Simulation summary

formula	case	method	E_vac − E_CBM [eV]
InRhO₃ perovskite	(001) facet, 10.5 Å slab	HSE03	3.98